- β-Ga2O3 (space group C2/m), Zr on Ga's site next to a vacancy of O, on the Ga site with 6 O neighbours at a mean 2.00 Å and the O site with 3 Ga neighbours at a mean 1.87 Å, net spin 0 μB at charge +1 and 1 μB at charge 0: HISS (remark: the pair isn't bound at some charges; this method missed its lab check) transition level above valence band (+1/0) 4.81 eV, transition level below conduction band (+1/0) 0.58 eV
- zincblende ZnS (space group F-43m), aluminum substitutional on zinc adjacent to hydrogen in an interstitial position, ground-state structure at each charge state q: DFT (r2SCAN) (remark: the pair may not be bound; not checked against measurements) transition level above valence band (+2/0) 0.89 eV, pressure coefficient of the transition level's height above the valence band (+2/0) -54 meV/GPa, pressure coefficient of the transition level's depth below the conduction band (+2/0) 112 meV/GPa
- Pb2ZrTiO6 (space group R3m), palladium substitutional on zirconium: r2SCAN with HSE06 band edges (remark: less sure for a partly filled d or f shell; the host's gap is unsure) transition level above valence band (0/-2) 1.80 eV, transition level below conduction band (0/-2) 2.08 eV, transition level above valence band (-2/-4) 2.29 eV, transition level below conduction band (-2/-4) 1.59 eV
- O_i in a-In-Ga-O (In:Ga = 3:1), at a site where it rests at charge 0 as a peroxide ion, with O bonded to In at 2.16 Å, In at 2.25 Å, In at 2.45 Å, and O bonded to Ga at 2.01 Å, In at 2.10 Å: DD-PBE0 (remark: a learned potential made the glass; not checked against measurements, and a related check on crystals missed; a single hole may be bound too weakly; one site in one model; a lower form of another sort isn't counted) transition level above valence band (-1/-2) 1.24 eV
- α-Al2O3 (space group R-3c), gallium substitutional on aluminum adjacent to a zirconium substitutional on aluminum, ground-state structure at each charge state q: DD-r2SCAN (remark: not checked against measurements) transition level above valence band (+1/-1) 7.40 eV, pressure coefficient of the transition level's height above the valence band (+1/-1) 26 meV/GPa, pressure coefficient of the transition level's depth below the conduction band (+1/-1) 24 meV/GPa
- alpha-quartz SiO2 (space group P3221), carbon substitutional on silicon adjacent to a magnesium substitutional on silicon, ground-state structure at each charge state q: DD-r2SCAN (remark: not checked against measurements) transition level above valence band (-1/-2) 5.19 eV, pressure coefficient of the transition level's height above the valence band (-1/-2) -127 meV/GPa, pressure coefficient of the transition level's depth below the conduction band (-1/-2) 256 meV/GPa
- BiSbTe3 (space group P2/m), platinum substitutional on bismuth, alloy with ordered site occupancies: r2SCAN+rVV10 with HSE06 band edges (remark: an unsure finite-size correction; spin-orbit coupling matters here, and is left out; less sure for a partly filled d or f shell; a charge may not be stable; this method missed its lab check) transition level above valence band (+1/0) 0.36 eV, transition level below conduction band (+1/0) 0.24 eV, transition level above valence band (0/-1) 0.44 eV, transition level below conduction band (0/-1) 0.17 eV
- Si2CN4 (space group Aea2), Ru on C's site: r2SCAN with HSE06 band edges (remark: less sure for a partly filled d or f shell; the carriers may be the host's own; a charge may not be stable; the host's gap may be too narrow) transition level above valence band (+2/+1) 0.35 eV, transition level below conduction band (+2/+1) 5.42 eV, transition level above valence band (-1/-2) 4.26 eV, transition level below conduction band (-1/-2) 1.52 eV
- zinc-blende AlAs (space group F-43m), vacancy of Al, net spin 3 μB at charge 0 and 2 μB at charge -1: DD-r2SCAN (remark: the spin is unsure) transition level above valence band (0/-1) 0.84 eV, transition level below conduction band (0/-1) 1.51 eV
- hexagonal La2O3 (space group P-3m1), Hf on La's site, net spin 0 μB at charge +1 and 1 μB at charge 0, in a metastable form at charge +1: DD-r2SCAN (remark: a lower state was found; one charge is never the lowest (negative U)) transition level above valence band (+1/0) 5.30 eV, transition level below conduction band (+1/0) 0.73 eV
- MgZn7Se8 (space group F-43m), molybdenum substitutional on magnesium, alloy with ordered site occupancies: DD-RSH-CAM (remark: less sure for a partly filled d or f shell) transition level above valence band (+2/+1) 1.12 eV, transition level below conduction band (+2/+1) 2.08 eV
- zincblende BAs, hydrogen in an interstitial position, net spin moment: 1 μB for charge 0, 0 μB for charge -1, metastable defect configuration for charge -1: DD-r2SCAN transition level above valence band (0/-1) 1.55 eV, transition level below conduction band (0/-1) 0.34 eV